First-principles data

amorphous In-Ga-Zn oxide (In:Ga:Zn = 2:1:3), O atom (bonded to 2 In and 1 Ga; 3.76 Å from the defect) at interstitial H (charge +1; as a hydroxyl; nearest metals Ga at 2.4 Å, Zn at 2.6 Å, Zn at 2.7 Å, In at 2.7 Å and Ga at 3.0 Å) by DFT-r2SCAN (remark: such values missed their lab check; a learned potential made the glass; the sign means little, as η is near 1) => quadrupole coupling C_Q of ¹⁷O 3.47 MHz, field-gradient asymmetry η 0.98
the reaction CH3CH2OH* → CH3CH2O* + H* on Ru(0001) precovered with 1.9 chd per nm², 1.59 nm² cell, chd: 1,3-cyclohexadiene by RPBE//rev-vdW-DF2 (remark: the reactant is unbound in this method, so this means little) => activation barrier from the adsorbed reactant 0.69 eV
BP (F-43m) at 6.25% Ge occupancy of the P site (2.7×10²¹ Ge atoms per cm³), periodic array of neutral dopants, at the undoped r2SCAN lattice, no spin-orbit coupling by LAK on r2SCAN geometries (remark: not checked against measurements) => number of free holes per dopant 1
bare Rh(111), ordered monolayer of the amine C12H27N (R-NH2 → RNH2*, R = dodecyl) by r2SCAN+rVV10 on rev-vdW-DF2 geometries (remark: this kind of calculation missed its lab check) => packing density with the lowest energy per molecule (out of 4.02, 4.6 and 5.36) 4.02 molecules/nm²
Ca-Ti co-doped wurtzite AlN with 8.33% Ca and 8.33% Ti on the cation sites, (0001) film at +1% biaxial strain, one quasi-random Al40Ca4Ti4N48 cell, lowest unconstrained path found for polarization reversal in 48 formula units by DFT (LDA) (remark: not checked against measurements) => switching barrier 69.4 meV per formula unit
5-atom zinc nucleus on the clean ZrN(100) surface, lowest heaped or upright form by r2SCAN+rVV10 (remark: the program warned about an electronic state) => shortest Zn-Zn distance within the cluster 2.45 Å, shortest distance to a surface N atom 2.17 Å, net Bader charge on the cluster -1.05 e, net Hirshfeld spin moment on the cluster 0.0 μB, adhesion energy against the free cluster frozen in this shape (positive if bound) 4.51 eV
gas-phase dissociation W(CO)4(thf)⁺ → W(CO)3(thf)⁺ + CO, thf: tetrahydrofuran by ωB97M-V//ωB97X-D3(BJ) (remark: not checked against measurements; far from the other functionals) => dissociation energy at 0 K 1.57 eV
a-InGaO (In:Ga = 1:1), O atom (neighbours Ga at 1.85 Å (which has 5 O), Ga at 1.97 Å (4 O), In at 2.17 Å (5 O), In at 2.54 Å (6 O); 2.48 Å from the defect) at an O vacancy holding two H (charge 0; as two H on metals; the missing O was bonded to 2 In and 2 Ga; nearest metals Ga at 2.2 Å, Ga at 2.2 Å, In at 2.3 Å, In at 2.8 Å and In at 3.4 Å) by HSE06 ΔSCF on r2SCAN geometries (remark: not checked against measurements; a learned potential made the glass) => core-level O 1s binding-energy shift (relative to its element's mean in the defect-free film) -0.54 eV
Mo3Si (Pm-3n), Ag migration by the vacancy mechanism, on Mo's site, paired with a vacancy of Mo by DFT-r2SCAN (remark: not checked against measurements) => solute-vacancy binding energy (positive if they attract) 1.48 eV
FeF3(01-12), fivefold site, reaction Fe(hfac)2* + F* → Fe vacancy + FeF(hfac)2(g) at a top Fe atom (originally bonded to 5 F), 1.33 nm² cell by RPBE//r2SCAN+rVV10 (remark: not checked against measurements; a state may be metastable; crowded by its periodic images) => desorption energy of the etch product -0.59 eV
Pca2₁ HfO2 with 6.25% Ba on cation sites, compensated by vacancies on 3.12% of O sites, clamped to the polar phase's (111) plane at 0% biaxial strain, in its own lowest orientation, one quasi-random Hf30Ba2O62 cell by r2SCAN+rVV10 (remark: not checked against measurements) => theoretical band gap (counting any defect levels) 4.37 eV
adsorbate-free Ta(110), Hf atom (bonded to 3 N, H and C, and to Ta of the surface) of intact adsorbed HfCp(NMe2)3, coverage 0.81 per nm² by r2SCAN on r2SCAN+rVV10 geometries (remark: partly dissociated, with a bond stretched by over 18%) => Bader charge of Hf (ground state) 1.94 e, Bader charge of Hf (with the core hole, counting its charge) 1.54 e, adsorbate's gain of Bader electrons with the core hole (which overstates the charge transfer) 1.20